Computed values

Compound & System & Method & Reflectance at 589 nm [%] & Refractive index at 589 nm & Extinction coefficient at 589 nm & Refractive index at 193 nm & Extinction coefficient at 193 nm \\
\hline
antiperovskite Sr3SnO & under biaxial strain of -2% in the (001) plane & AM05 & 39.59 & 3.349 & 1.806 & 0.846 & 1.328 \\